We ran r2SCAN on ordered AgBS₀.₅Se₁.₅ (space group No. 1) and found that its volume per atom is 18.2 Å3/atom.
When In₂SnMoO₈ (space group No. 65) is calculated with r2SCAN, the volume per atom is 12.4 Å3/atom.
When Y₃Pt₂Ag₃ (space group No. 189) is calculated with PBEsol, the volume per atom is 21.1 Å3/atom.
When ordered InAs₀.₄Sb₀.₆ (space group No. 44) is calculated with MACE-MPA-0 (machine-learned potential), the volume per atom is 33.5 Å3/atom.